extra O atom at an interstitial site near the amorphous HfO2/amorphous In2O3 interface, interface 1, depth 6.8 Å into a-In2O3, CN(In) = 1 and CN(O) = 2 for charge +2, CN(In) = 4 for charge -2 by HISS (remark: one site in one model; the glass itself may hold the carrier; includes a wider rearrangement of the stack; the defect moves or rebonds away from this site; its depth differs with its charge; the same calculation in HSE06 missed its lab check) → thermodynamic transition level ε(0/-2) relative to the valence band maximum of amorphous In2O3 2.67 eV